Simulation summary

- PdSb2 on AlP(001): r2SCAN with HSE06 band edges (remark: this method failed its lab check) n-SBH 0.93 eV, p-SBH 1.33 eV
- Ta0.8Hf0.2O2.4/GaN: r2SCAN with hybrid band edges (remark: a learned potential made the glass; this method failed a lab check: barrier for electrons) electron tunneling barrier 1.303 eV
- cubic TiC(100) on a rock-salt MgO(100) substrate: r2SCAN+rVV10 with HSE06 band edges (remark: this method failed a lab check: a barrier's change between two metals on one substrate) n-SBH 3.27 eV, p-SBH 3.43 eV
- AuGa2 on Cd2SeTe(001): r2SCAN with HSE06 band edges (remark: this method failed a lab check: a barrier's change between two contacts on one III–V crystal; this method failed a lab check: a barrier's change between two nitrides or other such compounds on Si or Ge) n-SBH 0.07 eV, p-SBH 1.02 eV
- single-layer WSSe (S side down) contacted by Pt3Sn(111): r2SCAN+rVV10 with HSE06 band edges (remark: this method failed a lab check: a barrier's change between two contacts, against spectra) n-SBH 0.819 eV, p-SBH 1.111 eV
- interfacial bismuth impurity on silicon lattice sites, NiSi2(110) on Si(110), 1.59×10¹⁴ cm⁻²: r²SCAN (remark: an idealized interface; this method failed its lab check) barrier height for electrons (Φ_B,n) 0.24 eV, hole Schottky barrier height 0.54 eV
- Ir(111) on a NaCl(001) substrate: r2SCAN+rVV10 with HSE06 band edges n-SBH 3.56 eV
- ErSb on an α-Ga2O3(0001) substrate: r2SCAN with HSE06 band edges (remark: this method failed its lab check; 4f levels left out) n-SBH -0.12 eV, p-SBH 4.75 eV
- Sc on a ZnSe(110) substrate: r2SCAN with HSE06 band edges (remark: this method failed a lab check: a barrier's change between two contacts on one III–V crystal; this method failed a lab check: a barrier's change between two nitrides or other such compounds on Si or Ge) n-SBH 0.36 eV, p-SBH 1.93 eV
- tetragonal HfSiS(001) on a tetragonal LaCuOS(001) substrate: r2SCAN+rVV10 with HSE06 band edges (remark: this method failed a lab check: a barrier's change between two metals on one substrate) n-SBH 2.28 eV, p-SBH 0.57 eV
- Pt3Sn(111) on WO3(010) (monoclinic tungsten trioxide structure): r2SCAN+rVV10 with HSE06 band edges n-SBH 0.18 eV
- NiSi0.5Ge0.5(010)/Si0.5Ge0.5(001): r²SCAN (remark: an idealized interface; this method failed its lab check) barrier height for electrons (Φ_B,n) 0.54 eV, hole Schottky barrier height 0.06 eV
- YSb on a Ge(110) substrate: r2SCAN with HSE06 band edges (remark: this method failed its lab check) n-SBH 0.55 eV, p-SBH 0.11 eV
- IrO2 on an AlSb(001) substrate: r2SCAN with HSE06 band edges (remark: this method failed a lab check: a barrier's change between two contacts on one III–V crystal; this method failed a lab check: a barrier's change between two nitrides or other such compounds on Si or Ge) n-SBH 1.13 eV, p-SBH 0.44 eV
- cubic YSb(100) on a hexagonal SrCuAs(10-10) substrate: r2SCAN+rVV10 with HSE06 band edges (remark: this method failed a lab check: a barrier's change between two metals on one substrate) n-SBH 0.68 eV, p-SBH -0.16 eV
- YAg on a SiGe(110) substrate: r2SCAN with HSE06 band edges (remark: this method failed its lab check) n-SBH 0.47 eV, p-SBH 0.56 eV
- cubic YH2(110) on a tetragonal WO3(001) substrate: r2SCAN+rVV10 with HSE06 band edges (remark: this method failed a lab check: a barrier's change between two metals on one substrate) n-SBH -0.77 eV, p-SBH 2.43 eV
- B2 TbMg(110) on a tetragonal MgF2(110) substrate: r2SCAN+rVV10 with HSE06 band edges (remark: this method failed a lab check: a barrier's change between two metals on one substrate; 4f levels left out) n-SBH 2.02 eV, p-SBH 7.61 eV
- W in place of Ti at the interface of Ti5Si3(0001) on Si(111), 1.95×10¹⁴ per cm²: HSE06 (remark: an idealized interface; the same calculation in r2SCAN failed its lab check) barrier height for electrons (Φ_B,n) 0.61 eV, hole Schottky barrier height 0.55 eV
- CuGa2 on CdS(0001): r2SCAN with HSE06 band edges (remark: this method failed its lab check) n-SBH 0.35 eV, p-SBH 1.81 eV
- Ni2In3 on a 4H-SiC(000-1) substrate: r2SCAN with HSE06 band edges (remark: this method failed its lab check) n-SBH 1.76 eV, p-SBH 1.37 eV
- NbRh on a SiGe(100) substrate: r2SCAN with HSE06 band edges (remark: this method failed its lab check) n-SBH 0.72 eV, p-SBH 0.31 eV
- Nb4N5 on a 4H-SiC(0001) substrate: r2SCAN with HSE06 band edges (remark: this method failed its lab check) n-SBH 1.17 eV, p-SBH 1.96 eV
- Mg2Y on AlN(0001): r2SCAN with HSE06 band edges (remark: this method failed its lab check) n-SBH 2.93 eV, p-SBH 2.67 eV